Computed values

KCaTa<sub>2</sub>O<sub>6</sub> (Fm-3m, #225) by MS2 => DOS near E<sub>F</sub> (about ±0.2 eV) 0.161 states/eV per atom
vanadium diselenide (P-3m1, #164), opposite spins on successive (10-10) layers by MS-PBEl => DOS near E<sub>F</sub> (about ±0.4 eV) 0.546 states/eV per atom, largest local spin magnetic moment μ<sub>spin</sub> 1.153 Bohr magnetons
CoNi<sub>2</sub>Ag<sub>3</sub>Al<sub>6</sub> (Pm, #6) by HSE => formation energy from the elements -0.30 eV atom⁻¹
YZr<sub>2</sub>Au<sub>3</sub> (P4/mmm, #123) by PET-OMAD-S (machine-learned potential) (remark: without LO-TO splitting) => highest-frequency Γ mode without LO–TO splitting 161 cm^-1
AlI<sub>2</sub>Br (C2/m, #12) by r²SCAN+D3(BJ) => average volume per atom 41.7 Å3/atom
Ti<sub>3</sub>SiC (Cmcm, #63) by GGA-PBEsol => computed band gap E<sub>g</sub> 0.00 eV
Mo<sub>4</sub>SiGe (Pmc2<sub>1</sub>, #26) by r²SCAN => DOS near E<sub>F</sub> (about ±0.4 eV) 0.752 states/eV per atom, G<sub>H</sub> 58.92 GPa, VRH Young's modulus 162.1 GPa, VRH Poisson's ratio 0.375, polycrystalline P-wave velocity 5.738 km/s, aggregate shear-wave velocity V<sub>S</sub> 2.563 km/s
Zn3GeS2Se2 (Cmmm) by GGA-PBEsol => elastic-constant Debye temperature T<sub>D</sub> 349.2 K
NbTiMoS6 (P3m1), -2% biaxial strain in the (0001) plane by HSE06+D3(BJ) => DOS near E<sub>F</sub> (about ±0.2 eV) 0.234 states/eV per atom, strain energy E<sub>s</sub> 12.68 meV atom⁻¹, average in-plane normal stress (+ tensile, − compressive) -6.095 GPa
CaLaPd<sub>2</sub>Pb<sub>2</sub> (P-3m1, #164) by MACE-MPA-0 (machine-learned potential) (remark: without LO-TO splitting) => highest-frequency Γ mode without LO–TO splitting 160 cm^-1
Sr<sub>2</sub>CdBi<sub>2</sub> (Cmc2<sub>1</sub>, #36) by SevenNet-0 (machine-learned potential) => average volume per atom 35.8 Å3/atom
Sr<sub>2</sub>Cu<sub>2</sub>MgO<sub>2</sub>Se<sub>2</sub> (I4/mmm, #139) by GGA-PBEsol => density 5.825 g/cm3, average distance from each atom to its closest neighbor 2.353 Å, length of lattice vector a 4.043 Å, c-axis lattice parameter 18.01 Å, mean distance between the magnesium site and the 4 closest atoms 2.022 Å
Pb2SSe, sheet, +1.6% biaxial strain in its plane by r²SCAN (remark: doubtful) => direction-averaged hole mass m<sub>h</sub> (harmonic mean) 0.282 m0
NdAs2O4Cl (No. 123) by r²SCAN => average volume per atom 14.5 Å3/atom
WCu<sub>2</sub>Al<sub>8</sub> (C2/m, #12), at the lattice parameters of WMo<sub>2</sub>Al<sub>8</sub> by r²SCAN => average distance from each atom to its closest neighbor 2.640 Å, mean distance between the copper site and the 11 closest atoms 2.742 Å
Zr<sub>2</sub>IrRh<sub>3</sub> (R-3m, #166) by GGA-PBEsol => average volume per atom 16.2 Å3/atom
MgMnCu<sub>4</sub>Al<sub>2</sub> (P4/mmm, #123) by PET-OMat-S (machine-learned potential) (remark: not the ground state) => elastic stiffness c44 84.37 GPa, highest Γ-point phonon frequency of the simulation cell 315.9 cm^-1, VRH Poisson's ratio 0.320, polycrystalline P-wave velocity 5.271 km/s, aggregate shear-wave velocity V<sub>S</sub> 2.712 km/s, elastic-constant Debye temperature T<sub>D</sub> 379.4 K
Sc3NbCo4 (P4/mmm) by r²SCAN => total magnetic moment per atom 0.30 μB/atom
TiPt<sub>2</sub>Al<sub>5</sub> (I4/mmm, #139), [100] axis strained uniaxially by +2.4% by HSE => average volume per atom 15.3 Å3/atom
zinc metastannate (R32, #155) by LDA (remark: without LO-TO splitting) => highest-frequency Γ mode without LO–TO splitting 647 cm^-1
Ba<sub>2</sub>ZnAsBi (P2<sub>1</sub>/m, #11), (010)-plane biaxial strain: -3% by GGA-PBEsol (remark: doubtful: the gap is so narrow that the bands may be crossed or inverted) => computed band gap E<sub>g</sub> 0.02 eV
MgHg<sub>2</sub>Te<sub>3</sub> (Cc, #9) by GGA-PBEsol (remark: doubtful: the gap is so narrow that the bands may be inverted) => direction-averaged hole mass m<sub>h</sub> (harmonic mean) 0.073 m0
VReSe<sub>4</sub> (Cm, #8), at 4 GPa by MVS => DOS near E<sub>F</sub> (about ±0.2 eV) 0.328 states/eV per atom
ZnPdAg<sub>3</sub> (Cm, #8) by HSEsol => DOS near E<sub>F</sub> (about ±0.4 eV) 0.253 states/eV per atom